First-principles data

Within r²SCAN, monoclinic Al4CoTa2 [Cm] (remark: doubtful: the result may have an error that comes from the set-up or the analysis) is found to have a mean distance between the Ta site and its first-shell neighbors of 2.895 Å.